First-principles data

AlIn₃N₆Sc₂ (P31m) / DFT (PBEsol) (remark: doubtful) / extinction coefficient at 589 nm: 0.217
GaInS₂ (I4/mcm) / SCAN (remark: doubtful) / extinction coefficient at 589 nm: 0.377
AuCoIr₁₀ (C2/m) / DFT (PBEsol) (remark: doubtful: two programs disagree under PBEsol) / extinction coefficient at 589 nm: 5.715 / extinction coefficient at 193 nm: 1.878
ZrW2MoSe7S (Pm) / rev-vdW-DF2 (remark: doubtful) / extinction coefficient at 589 nm: 0.947
Ge₂Nb₂Ta (P4/mbm) / DFT (PBEsol) (remark: doubtful: two programs disagree under PBEsol) / extinction coefficient at 589 nm: 3.120
Li4Rh2AlGa (P-4m2) / LAK (remark: doubtful) / extinction coefficient at 589 nm: 3.687 / refractive index at 193 nm: 1.131
Al₄Pd₅Pt₇ (Amm2) / r2SCAN meta-GGA (remark: doubtful) / extinction coefficient at 589 nm: 3.925
C₃Ga₄ (C2/m) / DFT (PBEsol) (remark: doubtful: two programs disagree under PBEsol) / extinction coefficient at 589 nm: 0.226 / refractive index at 193 nm: 2.300
Ag₂Ga₂Mg₂Zr (C2/m) / r2SCAN meta-GGA (remark: doubtful: two programs disagree under PBEsol) / extinction coefficient at 589 nm: 2.511
PbSeSnTe (I4̄m2) / r2SCAN meta-GGA (remark: doubtful: two programs disagree under PBEsol) / extinction coefficient at 589 nm: 4.077
Bi2OS2 (Cmc21) / DFT (PBEsol) (remark: doubtful: two programs disagree under PBEsol) / extinction coefficient at 589 nm: 0.920
rocksalt HgS (Fm3̄m) / DFT (PBEsol) (remark: doubtful) / extinction coefficient at 589 nm: 0.700
SV (Pnma) / r2SCAN meta-GGA (remark: doubtful: two programs disagree under PBEsol) / extinction coefficient at 589 nm: 3.047
O₆Ru₂Sr (P3̄1m) / r2SCAN meta-GGA / extinction coefficient at 589 nm: 0.089 / refractive index at 193 nm: 2.566 / extinction coefficient at 193 nm: 1.172
GeS₂ (P4₂/nmc) / DFT-LDA (remark: doubtful) / extinction coefficient at 589 nm: 0.233 / extinction coefficient at 193 nm: 2.081